Calculated properties

Calculations on interstitial N at the Σ3 (112)[1-10] symmetric tilt grain boundary in L12 Al3Sc (one solute atom per 1.64 nm²) with DFT (PBEsol) (remark: not checked against measurements; the cut leaves faces that lie above the crystal's plain ones) yield a Rice-Wang change in the work of separation per solute atom (negative if embrittling) (solute at its most stable site on either fracture surface) of -0.32 eV.

With r2SCAN meta-GGA, we obtain for fcc Rh symmetric tilt Σ5 (310)/[001] GB with B solute (A = 0.91 nm² per solute) (remark: only its sign was checked against measurements) a Rice-Wang change in the work of separation per solute atom (negative if embrittling) (solute left where the cleavage finds it) of 0.02 eV and a change in the work of separation per area (solute left where the cleavage finds it) of 0.00 J/m².

Calculations on O at the Al Σ3 (111)[1-10] symmetric tilt GB (fcc) (A = 0.83 nm² per solute) with r2SCAN meta-GGA (remark: only its sign was checked against measurements) yield a Rice-Wang change in the work of separation per solute atom (negative if embrittling) (solute at its most stable site on either fracture surface) of -0.88 eV and a change in the work of separation per area (solute at its most stable site on either fracture surface) of -0.17 J/m².

With DFT (PBEsol), we obtain for chlorine substituted for silicon at the Σ11 (113)[1-10] symmetrical tilt grain boundary in fluorite-structured CoSi2 (A = 0.94 nm² per solute) (remark: not checked against measurements; the fracture surfaces are metastable) a Rice-Wang change in the work of separation per solute atom (negative if embrittling) (solute at its most stable site on either fracture surface) of -3.42 eV.

Calculations on S substituting for Ni at the metastable form of the coincidence interface of NiAl(110) with N-terminated wurtzite AlN(000-1) (A = 0.93 nm² per solute, coincidence lattice of 8:11 surface meshes, azimuthal rotation 12.4°, AlN strained by 3.7% and -2.7%) with DFT (PBEsol) (remark: the same calculation in r2SCAN missed its lab check; an idealized interface, with no sites tried inside the AlN; the clean interface may be only metastable; a lower, rearranged form isn't counted; the conductor would break within itself first; the fracture surfaces are metastable) yield a Rice-Wang change in the work of separation per solute atom (negative if embrittling) (solute on the NiAl fracture surface) of -1.88 eV.

With r2SCAN meta-GGA, we obtain for B interstitial solute at the Sigma 5 (310) symmetric tilt grain boundary with tilt axis [001] in CsCl-type RuAl (A = 0.84 nm² per solute) (remark: not checked against measurements) a Rice-Wang change in the work of separation per solute atom (negative if embrittling) (solute left where the cleavage finds it) of 0.37 eV, a change in the work of separation per area (solute left where the cleavage finds it) of 0.07 J/m² and a free-surface segregation energy from an interstitial site in bulk RuAl (negative if bound) (solute left where the cleavage finds it) of -0.98 eV.

Calculations on interstitial N at the metastable form of the coincidence interface of RuAl(110) with O-terminated α-quartz SiO2(0001) (A = 1.26 nm² per solute, coincidence lattice of 10:6 surface meshes, azimuthal rotation 0°, SiO2 strained by 1.1% and -1%) with DFT (PBEsol) (remark: the same calculation in r2SCAN missed its lab check; an idealized interface, with no sites tried inside the SiO2; the partner has distorted; the clean interface may be only metastable; the interface was relaxed in a higher electronic state; the conductor would break within itself first; the fracture surfaces are metastable; the bare oxygen-rich face may have a lower form) yield a Rice-Wang change in the work of separation per solute atom (negative if embrittling) (solute on the RuAl fracture surface) of 0.18 eV.

With r2SCAN meta-GGA, we obtain for Cu at the Ru/TiN coincidence phase boundary, (0001) plane of Ru against the N-terminated (111) plane of TiN (A = 1.01 nm² per solute, coincidence lattice of 16:13 surface meshes, azimuthal rotation 13.9°, TiN strained by 0.3% and 0.3%) (remark: this method missed its lab check; an idealized interface, with no sites tried inside the TiN) a Rice-Wang change in the work of separation per solute atom (negative if embrittling) (solute on the TiN fracture surface) of -0.21 eV and a change in the work of separation per area (solute on the TiN fracture surface) of -0.03 J/m².

Calculations on Ti substituting for Cu at the (211) twin boundary in θ-CuAl2 (one solute atom per 0.74 nm²) with r2SCAN meta-GGA (remark: not checked against measurements; a lower, rearranged form isn't counted) yield a Rice-Wang change in the work of separation per solute atom (negative if embrittling) (solute at its most stable site on either fracture surface) of -0.32 eV, a change in the work of separation per area (solute at its most stable site on either fracture surface) of -0.07 J/m² and a free-surface segregation energy from a substitutional site in bulk CuAl2 (negative if bound) (solute at its most stable site on either fracture surface) of -1.05 eV.

With RPBE, we obtain for interstitial O at the coincidence interface of tetragonal MoSi2(110) with bcc Ta(110) (1 solute per 1.06 nm², 3:7 surface unit cell match, twist angle 24.7°, Ta strain 1.4% and -3.1%) (remark: the same calculation in r2SCAN missed its lab check; an idealized interface, with no sites tried inside the Ta; the conductor would break within itself first) a Rice-Wang change in the work of separation per solute atom (negative if embrittling) (solute on the MoSi2 fracture surface) of 0.03 eV.

With r2SCAN meta-GGA, we obtain for O at the coincidence boundary between Cu (111) and Ti (0001) (1 solute per 0.66 nm², 4:3 surface unit cell match, twist angle 30°, Ti strain -0.6% and -0.6%) (remark: this method missed its lab check; an idealized interface, with no sites tried inside the Ti; the conductor would break within itself first) a Rice-Wang change in the work of separation per solute atom (negative if embrittling) (solute on the Cu fracture surface) of 2.76 eV and a change in the work of separation per area (solute on the Cu fracture surface) of 0.67 J/m².

With RPBE, we obtain for interstitial O at the coincidence interface of RuAl(110) with N-terminated TiN(111) (A = 1.64 nm² per solute, coincidence lattice of 13:21 surface meshes, azimuthal rotation 11.3°, TiN strained by 1.7% and -1.2%) (remark: the same calculation in r2SCAN missed its lab check; an idealized interface, with no sites tried inside the TiN) a Rice-Wang change in the work of separation per solute atom (negative if embrittling) (solute on the RuAl fracture surface) of -1.81 eV.